Simulation summary

| formula | symmetry | theory | result |
|---|---|---|---|
| BaPbMnS3 | Cmcm | r2SCAN+rVV10 | m*h,∥c 0.36 m0; hole effective mass along the a axis 2.0 m0; hole eff. mass (b direction) 2.6 m0 |
| SbOCl | P2_1/c | DFT (r2SCAN) | mh* along [101] 2.1 m0; hole eff. mass (b direction) 3.5 m0; hole mass mh at 9 degrees from [10−1] 4.5 m0 |
| ZnMn2O4 | Fddd | r2SCAN+U | m*h,∥c 1.1 m0; hole eff. mass (b direction) 2.9 m0; hole effective mass along the a axis 9.8 m0 |
| TcP2O7 | P2_1 | DFT (r2SCAN) | effective mass of holes at 10° to the a-axis 4.3 m0; hole eff. mass (b direction) 7.6 m0; hole effective mass at 10° from the normal to the ab plane 17 m0 |
| MgMnAs2O7 | P2_1/c | r2SCAN+U | hole eff. mass (b direction) 11 m0 |
| SrInGaF6 | P312 | DFT (r2SCAN) | mh* (ab plane) 1.9 m0; m*h,∥c 2.1 m0 |
| C8H10N6O5 | P2_1 | r2SCAN+rVV10 | hole mass mh at 12 degrees from [101] 3.2 m0; hole eff. mass (b direction) 7.0 m0; hole mass mh at 8 degrees from [10−1] 18 m0 |
| FrTe2O6 | R-3m | DFT (r2SCAN) | mh* (ab plane) 3.0 m0; m*h,∥c 0.25 m0 |
| ordered Mg0.5Zn0.5Se | Pnma | r2SCAN+rVV10 | hole eff. mass (b direction) 0.35 m0; hole effective mass along the a axis 2.0 m0; m*h,∥c 7.2 m0 |
| Ca10O(PO4)6 | P-6 | DFT (r2SCAN) | m*h,∥c 19 m0 |
| Ca2MoO5 | C2 | DFT (r2SCAN) | effective hole mass along a direction tilted 7° from the c axis 1.2 m0; hole effective mass at 7° from the normal to the bc plane 5.3 m0; hole eff. mass (b direction) 18 m0 |
| CrVSe4 | P-6m2 | r2SCAN+rVV10 | mh* (ab plane) 1.8 m0; m*h,∥c 1.4 m0 |